| Crystal | Space group | Theory | Remark | Electron mean free path λ along a at 295 K, from the ρλ product and the phonon-limited resistivity [nm] | Phonon-limited electron mean free path at 295 K along the c axis, calculated as ρλ divided by the phonon-limited resistivity [nm] | Current-weighted electron MFP along a at 295 K [nm] | λe along c (current-weighted, T = 295 K) [nm] |
|---|---|---|---|---|---|---|---|
| NiCuSb₂ | #164 | PBEsol + Boltzmann transport | the same calculation in r2SCAN missed its lab check | 13.3 | 11.7 | 14.1 | 13.0 |